Formula	Space group	Theory	Formation energy [eV/atom]
calcium zirconium sulfide Ca2Zr3S8	R-3m	DFT-r2SCAN	-1.99
K2Mg(CO3)2 (potassium magnesium carbonate)	R-3m	HSE06+D3	-2.05